First-principles data

Q: What does LDA give for As_Al⁰ in rock-salt AlAs (54-site supercell, μ_Al at the Al-rich limit) (remark: doubtful: it includes the strain energy of another functional's geometry)?
A: The defect formation energy is 1.3 eV.

Task: estimate the PBE result for V_Sb⁰ in CoSb3 [No. 204] (32-site supercell, μ_Sb at the Sb-rich limit).
Answer: defect formation energy 2.8 eV

Task: estimate the MACE-MPA-0+D3(BJ) (machine-learned potential) result for Al_i⁰ in InAl5Sb6 [No. 21] (24-atom supercell, referenced to the pure elements).
Answer: defect formation energy 1.5 eV

Task: estimate the PBEsol result for a neutral O interstitial in NbPO5 [P4/nmm] (28-atom cell, from the pure elements).
Answer: defect formation energy 1.6 eV

Task: estimate the r2SCAN result for Nb_Ta⁰ in TaNb2N3 [No. 187] (24-atom supercell, referenced to the pure elements) (remark: doubtful: it includes the strain energy of another functional's geometry).
Answer: defect formation energy -0.1 eV

Task: estimate the PBE result for In_As⁰ (next to 1 Al and 3 In) in In3AlP2As2 [No. 160] (32-atom supercell, referenced to the pure elements) (remark: doubtful).
Answer: defect formation energy 2.2 eV

Q: What does PBEsol give for V_C⁰ (site 1 of 5) in Si6C5Ge [No. 1] (24-atom supercell, referenced to the pure elements)?
A: The defect formation energy is 1.0 eV.

Q: What does PBE give for V_Ti⁰ in rock-salt TiC [No. 225] (32-site supercell, μ_Ti at the Ti-rich limit)?
A: The defect formation energy is 8.7 eV.

Q: What does AM05 give for V_Ti⁰ (site 2 of 2) in Ti2TaNbC4 [No. 10] (32-atom supercell, referenced to the pure elements) (remark: doubtful: it includes the strain energy of another functional's geometry)?
A: The defect formation energy is 7.1 eV.

Task: estimate the PET-OMat-S+D3(BJ) (machine-learned potential) result for Ta_Nb⁰ in ordered Ta0.5Nb0.5P [No. 44] (biaxially strained by -2% in the (001) plane (tetragonal {001}), cell of 36 atoms, relative to the elemental phases).
Answer: defect formation energy 0.1 eV

Task: estimate the PBE result for a neutral Pb-on-Nb antisite in A15 Nb3Pb [Pm-3n] (32-atom cell, Pb-rich).
Answer: defect formation energy 1.3 eV

Q: What does PBEsol give for V_Na⁰ in BaNa2S2 [No. 164] (30-atom supercell, referenced to the pure elements)?
A: The defect formation energy is 3.0 eV.